Calculated properties

| Formula | Space group | Case | Functional | Remark | Result |
|---|---|---|---|---|---|
| orthorhombic Fr2NiH3F | #42 | - | HSE | - | mean nearest-neighbor distance dNN(F) 1.922 Å |
| tetragonal Ba2ZnGa4Si3 | #115 | neutral Si monovacancy (5-fold site), 30-atom supercell, elemental reference states | PET-OMAD-S (machine-learned potential) | - | formation energy 1.0 eV |
| Ti2MnTe6 | - | As-for-Te substitution (next to 2 Mn and 1 Ti) in a sheet, site fraction 1/18 | HSE | - | N(E) within ~0.4 eV of EF 0.213 states/eV per atom; maximum site-projected spin moment 4.169 μB |
| hexagonal MoPd5 | #189 | (10-10)-oriented surface, film thickness 4.1 Å | GGA-PBEsol | - | N(E) within ~0.2 eV of EF 1.663 states/eV per atom |
| orthorhombic Sc2ZrN3 | #71 | (001)-oriented surface, film thickness 19.1 Å | MS-B86bl | doubtful: it includes the strain energy of another functional's geometry | surface formation energy 2.6 J m-2 |
| triclinic LaAg9Zn3 | #2 | Mg-for-Ag substitution (10-fold site), site fraction 1/18 | N12 | doubtful: it includes the strain energy of another functional's geometry | substitution energy E_sub -0.2 eV |
| orthorhombic MgYRh | #62 | Zn-for-Mg substitution, site fraction 1/8 | mBEEF | - | N(E) within ~0.4 eV of EF 0.489 states/eV per atom |
| cubic Ti2WAl | #225 | (110)-oriented surface, film thickness 6.7 Å | HSE12 | doubtful: it includes the strain energy of another functional's geometry | surface formation energy 2.5 J m-2 |
| orthorhombic Cs2MnSnTe4 | #70 | (001)-oriented surface, film thickness 19.0 Å | HSE | - | ionisation energy 4.8 eV |
| tetragonal Ir8In | #139 | - | r²SCAN | - | lattice parameter a 8.271 Å; length of lattice vector c 3.897 Å |
| monoclinic Ti4CoNi3Si4 | #6 | - | PET-OMat-S (machine-learned potential) | - | shear sound speed (polycrystalline) 3.957 km/s; Debye temperature (elastic) 555.8 K |
| La2In | Pnma | - | HSE12 | - | N(E) within ~0.4 eV of EF 0.777 states/eV per atom |